Calculated properties

According to SevenNet-l3i5 (machine-learned potential), hexagonal Nb2MoCrN4 (niobium molybdenum chromium nitride) (P-6m2) has a mean atomic volume of 10.7 Å³ per atom. According to PET-OMat-S (machine-learned potential), tetragonal Cd-Ir-Li compound CdIrLi2 (I4/mmm) has a shear modulus (VRH average) of 32.49 GPa, a VRH Young's modulus of 84.92 GPa, a c11 of 123.5 GPa, a c12 of 92.68 GPa, a c13 of 59.34 GPa and a c33 of 65.64 GPa. At the r2SCAN level, orthorhombic copper(I) dicyanamide (Cmcm) shows a calculated min. direct gap of 2.424 eV. At the SevenNet-0 (machine-learned potential) level, CaYB2O6 (R-3) shows a ΔE_f of -2.81 eV per atom. According to PBEsol, Ag3Cu5 (P2/m) (+3% biaxial strain in the (001) plane) has an E(ε) − E(0) of 7.252 meV atom⁻¹ and an average of the two in-plane principal stresses (tension taken as positive) of 2.210 GPa. According to MACE-MPA-0+D3(BJ) (machine-learned potential), cubic IrSbTe (P213) has a mean atomic volume of 21.9 Å³ per atom. At the HSE06+D3 level, orthorhombic GaAlS3 (gallium aluminum sulfide) (Cmc21) (-0.75% equibiaxial strain in (010)) shows a calculated bandgap of 3.69 eV. At the PET-OMAD-S (machine-learned potential) level, orthorhombic VMo3B4 (vanadium molybdenum boride) (Cmc21) (ordered Cmc21 structure with 50% unlike-atom pairs) shows a polycrystalline shear wave velocity of 4.529 km/s and a θ_D from the mean sound velocity of 698.0 K. At the SevenNet-0 (machine-learned potential) level, monoclinic Ba-Au-Sn compound Ba2Au2Sn (C2/c) (remark: without LO-TO splitting) shows a highest phonon wavenumber at q = 0 (without LO–TO splitting) of 90 1/cm. At the r2SCAN level, a sheet of ZrSiTe (+1% uniaxial strain along a shortest lattice vector) (remark: doubtful) shows a workfunction of 4.87 eV. At the PBEsol level, monoclinic PbSn4O9 (lead tin oxide) (C2) shows a ΔE_f of -1.49 eV per atom. According to r2SCAN, orthorhombic Pb4SnTe5 (lead tin telluride) (Imm2) (lattice parameters set to Cd4SnTe5 values) has a m_e* of 0.26 mₑ. At the PBEsol level, rhombohedral Sc2InGaO6 (scandium indium gallium oxide) (R3) (ordered R3 structure with 67% unlike-atom pairs) shows a mean atomic volume of 12.2 Å³ per atom. According to PET-OMat-S (machine-learned potential), monoclinic La-Co-Ag compound La2CoAg (P21/m) (+0.75% axial strain in the [010] direction) (remark: doubtful: it relaxed to a cell whose proportions differ from the given one's by over 8%) has an E(ε) − E(0) of 0.033 meV atom⁻¹ and a uniaxial stress (tension positive) of 0.077 GPa. At the PBEsol level, 2H-YCuO2 (P63/mmc) (+2.4% equibiaxial strain in (10-10)) shows a mean atomic volume of 15.5 Å³ per atom. According to B3PW91, orthorhombic tin monoxide (Pmn21) (shear strain of +2.25% between the [100] and [001] directions) has a calculated bandgap of 2.51 eV. Experimentally, unstrained SnO (P4/nmm) has a band gap of 0.7 eV. At the r2SCAN level, cubic ZrFePb2O6 (zirconium iron lead oxide) (Fm-3m) shows a density of states within about 0.2 eV of the Fermi energy of 0.482 states/eV per atom, a spin polarisation of the electronic states near the Fermi level of -36.45 % and a max. atomic spin moment m_s of 2.409 Bohr magnetons. At the revTPSS level, vanadium dioxide(R) (-1.5% axial strain in the [110] direction) shows a density of states within about 0.2 eV of the Fermi energy of 0.474 states/eV per atom, a spin polarisation of the electronic states near the Fermi level of 99.84 % and a max. atomic spin moment m_s of 1.056 Bohr magnetons. According to PET-OMat-S (machine-learned potential), orthorhombic AgYS2 (silver yttrium sulfide) (Amm2) has a mean atomic volume of 23.2 Å³ per atom. At the PBEsol+SOC level, Fe2PbSi (P4/mmm) shows a net magnetic moment μ of 0.85 Bohr magnetons per atom. At the GW (G0W0@PBEsol) level, BaLaNS (Pca21) shows a calculated min. direct gap of 1.800 eV. According to OFR2, trigonal Sc3Sb2Te (P-3m1) has a density of states within about 0.2 eV of the Fermi energy of 0.378 states/eV per atom. According to MGGAC, Co3Cd2 (P4/mmm) has a net magnetic moment μ of 1.05 Bohr magnetons per atom. At the PBEsol level, trigonal Au-Pd-In compound AuPdIn2 (P3m1) (remark: doubtful) shows a ⟨v_F⟩ of 7.141 10⁵ m/s. According to RPA@r²SCAN, Sn2Se3 (R-3m) has a ΔE_f of -0.39 eV per atom. At the PBEsol level, CaAu2Sn7 (I4/mmm) (remark: without LO-TO splitting) shows a highest phonon wavenumber at q = 0 (without LO–TO splitting) of 159 1/cm. At the TM level, Ir2AgPt3Ni2Al8 (Amm2) shows a density of states within about 0.4 eV of the Fermi energy of 0.338 states/eV per atom. According to HSE06, monoclinic PtGe7SeTe7 (Cm) has a calculated bandgap of 0.00 eV. At the PBEsol+DMFT level, tetragonal Ru-Cu-Al compound RuCuAl3 (I4mm) shows a maximum dynamically screened moment of a d shell in the paramagnetic state of 0.080 Bohr magnetons, an instantaneous d-shell moment (maximum over sites) of 1.368 Bohr magnetons and a QP mass enhancement of 1.040. At the mBEEF level, In2Ga2AsSb3 (P4mm) shows a mean atomic volume of 24.6 Å³ per atom. At the SCAN+rVV10 level, cubic Rb2LiNF6 (Fm-3m) (remark: doubtful) shows a harmonic average of the effective mass of holes over crystal directions of 3.568 mₑ. According to PBEsol, cubic SrSiCl6 (Fm-3m) has a mean atomic volume of 32.2 Å³ per atom.